tetragonal sodium niobium oxide [P4/mbm, #127] / PBE / formation energy from the elements -2.5 eV per atom [experimental value: NaNbO3 (orthorhombic, Pbcm): formation enthalpy -1287 kJ/mol, or -2.668 eV/atom (298 K)]
hawleyite (cadmium(II) sulfide), uniaxial [001] strain of -3% / PBEsol (remark: doubtful) / static dielectric constant ε_0 10 [experimental value: unstrained CdS (P63mc): static permittivity 9.53 (single crystal, SAW substrate)]
rhombohedral chromium iron silicide Cr3FeSi4 [R3, #146], biaxial ε_∥ = +2.4%, (0001) plane / PBE / length of lattice vector a 6.633 Å / c 7.734 Å / theoretical density 5.480 g/cm^3 / nearest-neighbor distance averaged over all atoms 2.328 Å / shortest Si–neighbor distance in the first coordination shell 2.226 Å / longest Si–neighbour distance in the first coordination sphere 2.930 Å
MgZnO2 [P3m1], P3m1 order with 17% unlike pairs / PBE / volume per atom 12 Å^3/atom